First-principles data

rev-vdW-DF2//r2SCAN+rVV10 run on Ge(111) surface with each topmost Ge atom bonded to one H atom, etch step Br2(g) → Br (on a further Ge) + Br (on a further Ge), with the surface's Ge-Ge and Ge-Ge parted, and Ge-H formed (the first reaction of Br2 near the Ge-Ge back bond of (*Ge)GeBr3), lateral cell size: 1.25 nm² (remark: not checked against measurements) finished: reactant adsorption energy (negative if bound) = -0.48 eV, energy of reaction (infinitely separated reactants to product) = -0.47 eV
ωB97M-V//r2SCAN+rVV10 run on (110) surface of ZnF₂ with one extra ZnF₂ unit, ligand transfer F* + Al(CH3)3 → CH3* + AlF(CH3)2, which hands CH3 to the added Zn atom (originally bonded to 5 F), in-plane supercell area: 1.65 nm2 (remark: not checked against measurements) finished: adsorption energy before reaction (negative if bound) = -2.08 eV